Calculated properties

| Formula | Space group | Case | Functional | Remark | Result |
|---|---|---|---|---|---|
| W | Im-3m | Li migration by the vacancy mechanism, on W's site, paired with a vacancy of W | optB86b-vdW on r²SCAN geometries | the same calculation in r2SCAN missed its lab check on differences between solutes | intrinsic diffusion activation energy (equilibrium vacancies) 5.03 eV; extrinsic diffusion activation energy (fixed vacancy concentration) 1.75 eV |
| amorphous In-Ga-Zn-O (In:Ga:Zn = 4:2:3) | - | O atom (bonded to 3 In and 1 Zn; 3.85 Å from the defect) at interstitial H (charge +1; as a hydroxyl; nearest metals Zn at 2.3 Å, In at 2.6 Å, In at 2.6 Å, Zn at 2.6 Å and In at 3.0 Å) | DFT (r2SCAN) | not checked against measurements; a learned potential made the glass; the structure isn't a minimum in HSE06; includes a lasting rearrangement of the glass; without the cell's charged background, about 0.2 eV higher per unit of positive charge; with the core hole its sign may differ | O 1s BE shift (initial state only) vs. mean O BE of the defect-free film 0.07 eV; initial-state O 1s core-level binding energy shift relative to the same atom in the defect-free structure -0.08 eV |
| α-cristobalite SiO2(101) with 2.4 OSiMe3 and 2.4 OH per nm² | - | F atom (in C2HF3O2; bonded to C; one of 3 alike) of reacted CF3COOH (turned into C3H4F3O2 (with CH3 from the slab, on Si)), coverage 0.61 per nm² | PBEsol ΔSCF on r²SCAN+rVV10 geometries | not checked against measurements; one of several forms of this termination; other products may be lower | F 1s CLS vs. C-bonded F in gas-phase CF3COOH -1.57 eV |
| silicon oxycarbide (amorphous, 9 at% C, 0 at% H, model formula Si42C10O64) | - | one He atom, at one cell's bottleneck, in a ring of 6 Si, 1 C and 5 O atoms, centred 1.78 Å from the nearest atom of the undisturbed glass, closest contact He to O 2.16 Å, at the transition state | r²SCAN+rVV10 | the glass is a bond-switching model | He Bader charge -0.02 e; maximum displacement magnitude among the glass matrix atoms 0.39 Å; strain energy E_strain of the host glass 0.21 eV |
| gas-phase reaction Te(NEtMe)2 → Te(NEtMe) + NEtMe | - | - | PBE0-D3(BJ) | not checked against measurements | BDE at 298 K 162.8 kJ mol⁻¹; ΔrS(298 K, 1 bar) 212 J/(mol K) |
| C15 ZrMo2 | Fd-3m | - | r²SCAN + Boltzmann transport | this method missed its lab check | phonon-limited electrical resistivity at 295 K 12.9 μΩ-cm; phonon-limited electrical resistivity at 373 K 16.6 μΩ-cm; phonon-limited electrical resistivity at 673 K 31.1 μΩ-cm |
| gas-phase electron–RuCl3Br collision process yielding the RuCl2Br⁺ fragment ion, a neutral Cl atom and 2 free electrons | - | - | ωB97M-V//ωB97X-D3(BJ) | not checked against measurements; a ground state's spin is unsure | thermodynamic threshold (T = 0 K) 11.96 eV |
| decomposition of HCOOH* to COOH* + H* on the (0001) surface of ruthenium precovered with ethylbenzene at 1.3 molecules per square nanometer | - | 1.59 nm² cell, PhEt: ethylbenzene | r²SCAN+rVV10//rev-vdW-DF2 | the same calculation in rev-vdW-DF2 missed its lab check on clean surfaces' barriers; any barrier to entering the layer is left out | transition-state energy referenced to the vapor-phase reactant -0.87 eV |
| third intermediate in the aqueous cleavage of the Si-N bond of SiF3-NHSiH3 (a cluster model of silicon nitride) by HF with acetic acid | - | 3 further explicit waters, etchant at 1 mol/L, its parts already together, associative path; at this point: adduct | B3LYP-D4/C-PCM | - | length of the Si–N bond to the leaving group 1.961 Å; new Si–O bond length 1.856 Å; entering group–reaction centre–leaving group bond angle 89 deg |
| monoclinic HfO2 | #14 | ruthenium in an interstitial position (Ru_i), charge 0, atom: Ru with 4 O at 2.08 to 2.11 Å and 3 Hf at 2.46 to 2.84 Å, part of the defect | HSE06 ΔSCF on r²SCAN geometries | such values missed their lab check, which had only other elements | Ru 3d BE shift referenced to the ruthenium-on-hafnium defect with charge -2 -1.15 eV |
| isolated slab with 2 metal-atom layers built from bulk P21/c Hf0.5Zr0.5O2 in the (111) orientation | - | Hf and Zr in alternate planes, with 4 × (O replaced by 2 F) on each face per 49 Å² cell | r²SCAN on r²SCAN+rVV10 geometries | not checked against measurements; it may have no barrier to the lower form; only metastable | surface energy γ (mean of both faces, relative to the crystal and free HF and H2O at 0 K) -0.9 J/m²; E_rel w.r.t. bulk monoclinic P21/c, HF(g) and H2O(g) at 0 K -668.8 meV per cation; oxygen-to-fluorine substitution energy of the bare film per O replaced by 2 F (reactant HF, byproduct H2O, negative if favorable) -1.725 eV; absolute difference in E_vac between the top and bottom surfaces 0.03 eV |
| isolated neutral Sr–Rh diatomic system | - | lowest electronic state found, relative to the separate atoms | scalar-relativistic PBE0 | not checked against measurements | interaction energy at a separation of 0.7 Å 840.0 eV; interaction energy at a separation of 0.8 Å 512.3 eV; interaction energy at a separation of 0.9 Å 308.9 eV; interaction energy at a separation of 1 Å 186.4 eV; interaction energy at a separation of 1.1 Å 113.5 eV; interaction energy at a separation of 1.2 Å 69.43 eV |